Task: estimate the r²SCAN+rVV10 result for orthorhombic HgCd2SeS2 (space group Cmc21).
Answer: volume 26.3 A^3/atom

Task: estimate the r2SCAN result for W4B3 (space group C2/m).
Answer: rigidity modulus 159 GPa and Young modulus 412 GPa

Task: estimate the r2SCAN result for chalcopyrite BeSiAs2 (102) (remark: on (102), nearest to As and Si).
Answer: r2SCAN activation energy for H2 dissociation from the gas phase 0.2 eV, H2 dissociation barrier relative to the adsorbed molecule at the r2SCAN level 0.27 eV and r2SCAN saddle-point energy for H2 dissociation 0.20 eV

Q: What does r2SCAN give for a neutral tellurium vacancy in trigonal KBiGeTe3 (space group P3m1) (Te-rich conditions)?
A: The E_form is 1.91 eV.